* amorphous multicomponent oxide with In, Ga and Zn cations in a mole ratio of 4:1:1, O atom (bonded to 3 In and 1 Zn; 3.39 Å from the defect) at interstitial H (charge +1; as a hydroxyl; nearest metals In at 2.5 Å, In at 2.6 Å, In at 2.6 Å, In at 2.7 Å and Ga at 2.8 Å): LAK on r2SCAN geometries (remark: such values missed their lab check; a learned potential made the glass) quadrupole coupling C_Q of ¹⁷O 1.55 MHz
* regular Hf atom (as a self-trapping site) near the interface of amorphous HfO2 on amorphous In3GaZn2O8, 2.4 Å into the amorphous HfO2 from interface 1, at a site bonded to 6 O, Fermi level at the VBM of amorphous In3GaZn2O8: HISS (remark: one site in one model; includes a wider rearrangement of the stack; not converged with the cell's size; not checked against measurements) formation energy from the neutral site as built (charge +2) -1.83 eV
* gas-phase dissociative electron attachment e⁻ + Co(CO)2(NO)(PMe3) → Co(CO)2(PMe3) + NO⁻: PBE0-D3(BJ)//ωB97X-D3(BJ) (remark: not checked against measurements) thermochemical threshold energy at 0 K 1.90 eV
* Si dangling bond back-bonded to three Si atoms near the Al2O3/Si(001) interface, 0.9 Å into the Si from interface 1, the upper (001) face of Si against Al2O3, total charge 0, reaction: Si-H + NH3 → Si-NH2 + H2: RPBE (remark: one path at one site in one model; an end point may not be fully relaxed; not checked against measurements) energy of the final state relative to the neutral passivated site alone and NH3 in the gas 1.00 eV
* elementary step Al(CH3)F* + * → AlF* + CH3* on Rh(100): harmonic transition-state theory on optB88-vdW//rev-vdW-DF2 (remark: the same calculation in rev-vdW-DF2 missed its lab check on barriers; no saddle was found on the path) log10 of the forward rate constant in s⁻¹ (200 °C) 12.9, log10 of the forward rate constant in s⁻¹ (300 °C) 13.0, log10 of the forward rate constant in s⁻¹ (400 °C) 13.0, log10 of the backward rate constant in s⁻¹ (300 °C, per site at unit coverages) 7.8
* clean Mo(110) surface, C atom (bonded to 3 H and O; one of 3 alike) of intact adsorbed SiPh(OMe)3, 0.65 nm⁻² coverage: r2SCAN on r2SCAN+rVV10 geometries Bader charge of C (ground state) 0.39 e, Bader charge of C (with the core hole, counting its charge) -0.67 e, adsorbate's gain of Bader electrons with the core hole (which overstates the charge transfer) 0.55, range of the initial-state C 1s shifts over the like atoms (highest less lowest) 0.12 eV
* β-Si3N4 [P63/m], interstitial B, with the pure elements as reservoirs: HSE06 (remark: a lower state may be missing; an unsure finite-size correction; not checked against measurements) formation energy with Fermi level at valence band top (charge -5) 28.73 eV
* α-Al2O3, Re_Al defect, charge -1, spin 1/2, about C1 symmetry, nucleus: Al with 6 O at 1.81 to 1.98 Å, 3.47 Å from the atom with the most spin: PBEsol on HSE06 geometries (remark: the isotropic part lacks core polarization) isotropic ²⁷Al hyperfine coupling a 15.4 MHz, axial ²⁷Al hyperfine coupling b (A∥ = a + 2b) 1.05 MHz
* H at an interstitial site in amorphous In-Hf oxide (In:Hf = 5:1 at. ratio), sample mean: HSE06 (relaxed in HSE06) + transition-state theory with r2SCAN prefactors (remark: a learned potential made the glass; the activation energy is too high, to judge by measurements on In-Ga-Zn oxides) activation energy of the defect's diffusivity (charge +1, 100 to 400 °C) 1.25 eV
* 4H-SiC [P6_3mc], (P_C–P_Si) defect complex, hk configuration, C(h) and Si(k) sites, total magnetic moment 1 μ_B for q = +1 and 0 μ_B for q = 0: HISS (remark: one charge is never the lowest (negative U)) mass-weighted displacement ΔQ between the charge states (+1/0) 1.65 amu^½ Å, largest displacement of an atom between the charge states (+1/0) 0.27 Å
* 2H-WS2 [P63/mmc], vacancy of W next to interstitial H, 2H polytype, at the measured lattice, charge -2, Cs symmetry, local vibrational mode: the 3rd highest of 3, a bend or wag of H across its bond to S: r2SCAN share of the mode's kinetic energy (on the defect's H) 0.96, share of the mode's kinetic energy (on an S 1.35 Å from the defect's H) 0.03, angle of the motion from the c axis (for the defect's H) 89 degrees
* RuH(PF3)3(a) → Ru(PF3)3(a) + H(a) on RuAl(110)-Al/Ru: optB88-vdW//rev-vdW-DF2 (remark: the same calculation in rev-vdW-DF2 missed its lab check; the saddle has no imaginary mode on a rigid slab) activation barrier from the adsorbed reactant 0.02 eV